crystal, symmetry, theory, magnetic moment [μB per atom]
trigonal Ag2HfS3, #157, r2SCAN+rVV10, 0.00
V4Ir, I4/m, r²SCAN, 0.00